Compound; Space group; Theory; Result
orthorhombic platinum antimonide (Pt₃Sb₂); Ibam; r2SCAN; "principal component of the electric field gradient at the antimony site 13.7 ×10²¹ V/m²; η of the EFG at Sb 0.25; abs(CQ) for Sb 180 MHz; highest-frequency Sb NQR line 53.5 MHz"
monoclinic Po₆Rb₂U₃; C2/m; r2SCAN+rVV10; "principal component of the electric field gradient at the rubidium site -2.59 ×10²¹ V/m²; η of the EFG at Rb 0.03; abs(CQ) for Rb 8.35 MHz; highest-frequency Rb NQR line 4.17 MHz"
cubic barium rhodium hafnium oxide (Ba₂RhHfO₆); Fm3̄m; r2SCAN; "principal component of the electric field gradient at the barium site 0.00 ×10²¹ V/m²; principal component of the electric field gradient at the rhodium site 0.00 ×10²¹ V/m²; principal component of the electric field gradient at the hafnium site 0.00 ×10²¹ V/m²; principal component of the electric field gradient at the oxygen site 7.98 ×10²¹ V/m²; η of the EFG at O 0.00; abs(CQ) for O 4.94 MHz"
hexagonal CCdFKO₃; P6̄c2; r2SCAN; "principal component of the electric field gradient at the carbon site 3.07 ×10²¹ V/m²; η of the EFG at C 0.00; principal component of the electric field gradient at the oxygen site 11.5 ×10²¹ V/m²; η of the EFG at O 0.58; abs(CQ) for O 7.10 MHz; highest-frequency O NQR line 2.01 MHz"
cubic Mg₄N₁₂P₆Se; I4̄3m; r2SCAN; "principal component of the electric field gradient at the magnesium site -0.076 ×10²¹ V/m²; η of the EFG at Mg 0.00; abs(CQ) for Mg 0.368 MHz; highest-frequency Mg NQR line 0.110 MHz; principal component of the electric field gradient at the phosphorus site -0.87 ×10²¹ V/m²; η of the EFG at P 0.00"
orthorhombic Ca-Ag-In compound CaAg₅In₂; Immm; r2SCAN; "principal component of the electric field gradient at the calcium site 1.06 ×10²¹ V/m²; η of the EFG at Ca 0.95; abs(CQ) for Ca 1.04 MHz; highest-frequency Ca NQR line 0.201 MHz; principal component of the electric field gradient at the indium site 10.0 ×10²¹ V/m²; η of the EFG at In 0.98"
orthorhombic Ba₅Bi₂Ge; Pnma; r2SCAN+rVV10; "principal component of the electric field gradient at the germanium site 4.84 ×10²¹ V/m²; η of the EFG at Ge 0.63; abs(CQ) for Ge 22.9 MHz; highest-frequency Ge NQR line 3.69 MHz; principal component of the electric field gradient at the bismuth site 10.4 ×10²¹ V/m²; η of the EFG at Bi 0.85"
rhombohedral Sc-Rh-Ir compound Sc₄Rh₂Ir; R3̄m; r2SCAN; "principal component of the electric field gradient at the rhodium site -1.84 ×10²¹ V/m²; η of the EFG at Rh 0.00"
trigonal Hf-Pd-Al compound HfPd₃Al₂; P3̄m1; r2SCAN; "principal component of the electric field gradient at the hafnium site -2.40 ×10²¹ V/m²; η of the EFG at Hf 0.00; abs(CQ) for Hf 196 MHz; highest-frequency Hf NQR line 42.0 MHz"
orthorhombic cesium thallium neptunium chloride (Cs₂TlNpCl₆); Pmmn; r2SCAN+U; "principal component of the electric field gradient at the cesium site -2.87 ×10²¹ V/m²; η of the EFG at Cs 0.74; abs(CQ) for Cs 0.238 MHz; highest-frequency Cs NQR line 0.048 MHz; principal component of the electric field gradient at the thallium site 4.98 ×10²¹ V/m²; η of the EFG at Tl 0.66"
tetragonal AmGeNi₂P; I4mm; r2SCAN; "principal component of the electric field gradient at the nickel site -1.12 ×10²¹ V/m²; η of the EFG at Ni 0.88; abs(CQ) for Ni 4.37 MHz; highest-frequency Ni NQR line 2.45 MHz; principal component of the electric field gradient at the germanium site 10.4 ×10²¹ V/m²; η of the EFG at Ge 0.00"
Ag6InGa; R-3; r2SCAN; "principal component of the electric field gradient at the silver site 3.48 ×10²¹ V/m²; η of the EFG at Ag 0.67; principal component of the electric field gradient at the indium site 11.0 ×10²¹ V/m²; η of the EFG at In 0.01; abs(CQ) for In 206 MHz; highest-frequency In NQR line 34.3 MHz"
orthorhombic La-Zn-Al compound LaZn₇Al₅; Imm2; r2SCAN; "principal component of the electric field gradient at the lanthanum site 3.47 ×10²¹ V/m²; η of the EFG at La 0.56; abs(CQ) for La 17.3 MHz; highest-frequency La NQR line 3.58 MHz"
monoclinic rubidium barium cadmium fluoride (Rb₂BaCdF₆); P2₁/c; r2SCAN; "principal component of the electric field gradient at the rubidium site -2.83 ×10²¹ V/m²; η of the EFG at Rb 0.45; abs(CQ) for Rb 9.14 MHz; highest-frequency Rb NQR line 4.72 MHz; principal component of the electric field gradient at the barium site 2.93 ×10²¹ V/m²; η of the EFG at Ba 0.30"
tetragonal barium beryllium nitride (Ba₂BeN₂); I4/mmm; r2SCAN; "principal component of the electric field gradient at the barium site 17.2 ×10²¹ V/m²; η of the EFG at Ba 0.00; abs(CQ) for Ba 98.2 MHz; highest-frequency Ba NQR line 49.1 MHz; principal component of the electric field gradient at the beryllium site -1.64 ×10²¹ V/m²; η of the EFG at Be 0.00"
tetragonal Bi₂ClO₄Sc; P4/mmm; r2SCAN; "principal component of the electric field gradient at the bismuth site -30.3 ×10²¹ V/m²; η of the EFG at Bi 0.00; abs(CQ) for Bi 310 MHz; highest-frequency Bi NQR line 51.6 MHz; principal component of the electric field gradient at the scandium site 0.072 ×10²¹ V/m²; η of the EFG at Sc 0.00"